DFT results

Within r²SCAN, a neutral copper vacancy defect (5-fold site) in SrCu2Sb2 (space group P4/nmm) (calculated in a cell of 30 atoms) is found to have a mean outward shift of the defect site's first shell of neighbours of -0.041 Å and a largest shift of a host atom of 0.082 Å.
Within rev-vdW-DF2, a neutral phosphorus vacancy defect in BPS4 (space group I222) (36-atom supercell at +2.4% (001) epitaxial strain) is found to have a mean outward shift of the defect site's first shell of neighbours of -0.390 Å and a largest shift of a host atom of 0.462 Å.